r2SCAN gives Mn2FePtNi4Pd4 [P1] a mean interatomic distance between palladium and its 12 nearest neighbouring atoms of 2.663 angstrom.
PBEsol gives Pd11PtAl4 [Amm2] a mean interatomic distance between palladium and its 12 nearest neighbouring atoms of 2.741 angstrom.
r2SCAN predicts that Pd6Pt2In [Immm] has a mean interatomic distance between palladium and its 12 nearest neighbouring atoms of 2.793 angstrom.
PBEsol predicts that Mg2Ag3PdZn2 [Fmmm] has a mean interatomic distance between palladium and its 12 nearest neighbouring atoms of 2.831 angstrom.
r2SCAN predicts that RhPd6Pt2 [Immm] has a mean interatomic distance between palladium and its 12 nearest neighbouring atoms of 2.759 angstrom.
r2SCAN gives Hg4Ag2Pd3 [Fmm2] a mean interatomic distance between palladium and its 12 nearest neighbouring atoms of 2.933 angstrom.
r2SCAN predicts that Mg4Pt2Ag5Pd [Cm] has a mean interatomic distance between palladium and its 12 nearest neighbouring atoms of 2.883 angstrom and a mean interatomic distance between silver and its 12 nearest neighbouring atoms of 2.871 angstrom.
r2SCAN gives Pd3PtCu2Al2 [Fmm2] a mean interatomic distance between palladium and its 12 nearest neighbouring atoms of 2.703 angstrom.
r2SCAN predicts that MoWPd2Pt2 [Pmm2] has a mean interatomic distance between palladium and its 12 nearest neighbouring atoms of 2.773 angstrom.
r2SCAN predicts that CoPd2Pt2Ni4 [Imm2] has a mean interatomic distance between palladium and its 12 nearest neighbouring atoms of 2.649 angstrom.
r2SCAN predicts that Nb4PdPt5 [Cmmm] has a mean interatomic distance between palladium and its 12 nearest neighbouring atoms of 2.840 angstrom.
r2SCAN predicts that AgPd5Al [P1] has a mean interatomic distance between palladium and its 12 nearest neighbouring atoms of 2.771 angstrom.